Computed values

At the DFT-r2SCAN level, Zn3BeS4 (space group P-4m2) shows a B0 of 83 GPa.

According to DFT-r2SCAN, LaB3O6 (space group Pca21) has an enthalpy of formation of -2.98 eV/atom.

At the perturbation theory (r²SCAN+U) level, Cu2LiO4V (space group I-42m) (temperature: 600, bands: hse06, carriers: holes, doping: 19) shows an ion-clamped dielectric constant passed to AMSET of 5.7.

At the DFT-r2SCAN level, Al2CuO4Pd (space group R-3m) shows an intermediate-to-maximum principal plasma frequency ratio of 1, a solar absorptance of a flat surface of 73 %, a visible light transmittance of a film 200 nm thick of 8 %, a negative of the ratio of the real to the imaginary part of the permittivity at 555 nm of 0.00, a reflectance R at λ = 555 nm of 16 % and a reflectance contrast between polarisations at 555 nm of 7 points.

At the r²SCAN+rVV10 level, HgTe5 (space group P3221) shows an enthalpy of formation of -0.04 eV/atom.

At the DFT-r2SCAN level, LiLuO2 (space group P3m1) shows a B0 of 103 GPa.

At the DFT-r2SCAN level, Co3Ga3O8 (space group R-3m) shows a crystallographic density Dx of 5.99 g/cm^3, an E_hull (compound itself excluded from the hull) of 42 meV per atom and a cohesive energy per atom of 4.92 eV/atom.

According to r²SCAN+rVV10, ClF3H7P (space group P1) has an enthalpy of formation of -0.98 eV/atom.

At the DFT-PBEsol level, Au5Si3 (space group Pnc2) shows a magnetic moment of 0.00 Bohr magnetons per atom.

According to DFT-r2SCAN, Hf2TiO6 (space group Pbcn) has an atomic volume of 11.5 Å³/atom.

According to DFT-r2SCAN, BiIr2Y5 (space group I4/mcm) has a spin polarization P of the electric current (P < 0 for minority spin) of 0.00 %, a lowest plasma frequency ωp along any direction of 2.11 eV, an ωp (maximum over directions) of 2.26 eV, a ρλ figure of merit of 25.5 10⁻¹⁶ Ω m², a best-axis ρλ product of 25.0 10⁻¹⁶ Ω m² and a ρ0λ along the worst transport axis of 26.8 10⁻¹⁶ Ω m².

At the DFT-HSE06 level, CaCo2NiO6 (space group Cmcm) shows a calculated Eg (direct) of 2.90 eV.

According to r²SCAN+U, BaCuNd2O5 (space group Pnma) has a shear modulus G of 59 GPa and a tensile modulus of 151 GPa.

At the r²SCAN+U, with Er³⁺ and U = 5 eV level, Er7In9O24 (space group R-3) (U: 5, valence: 3) shows a r2SCAN+U energy of the highest occupied 4f state of -2.3 eV and a lowest-lying empty 4f level position calculated with r2SCAN + Hubbard U of 5.8 eV.

According to r²SCAN+U, Au3CuFe4O8 (space group R-3m) (remark: the magnetic order is undecided) has a maximum on-site magnetic moment of 3.98 Bohr magnetons, a μ_0M_s of 0.60 T and an E(lowest non-FM order) − E(FM) of -9 meV per magnetic atom.

According to DFT-r2SCAN, the Al2AuPd (211) surface (space group Fm-3m) (remark: perhaps lowered by a distortion) has a surface energy of 1.13 J/m².

At the DFT-r2SCAN level, the CSe3Th4 (01-18) surface (space group R-3m) shows a WF of 2.48 eV.

At the DFT-r2SCAN level, AgAuO4Zn2 (space group C2/m) (temperature: 300) shows a c-axis phonon thermal conductivity κph at T = 300 K (Boltzmann transport equation, r²SCAN meta-GGA) of 9.43 W/m-K.

According to DFT-r2SCAN, ordered Zr0.75Ti0.25N (space group C2/m) has a relative width of the superconducting gap distribution on the Fermi surface in r2SCAN, with any spin-orbit coupling correction of 41 %, an intrinsic London penetration depth of 36 nm, a clean-limit coherence length (r2SCAN, with any SOC correction) of 47 nm, an electron–phonon coupling constant times mean square phonon energy (r2SCAN, including any spin–orbit correction) of 1119 meV² and an ω_log (r2SCAN, with any SOC correction) of 28.0 meV.

According to HISS, C2HfLi2O2Sc2 (space group R-3m) has a HISS-predicted energy gap of 0.17 eV and an offset of the lowest direct gap above the band gap calculated with HISS of 0.69 eV.

According to DFT-r2SCAN, ordered Sn0.25Ge0.25Si0.5 (space group I-42d) has a B0 of 73 GPa.

According to r²SCAN+rVV10, O3PdZn (space group R-3) has a B0 of 191 GPa.

At the r²SCAN+U level, HgMn2NiO6 (space group C2/m) shows a B0 of 75 GPa.

At the r²SCAN+rVV10 level, As3GaMgSi (space group Cc) shows an enthalpy of formation of -0.40 eV/atom.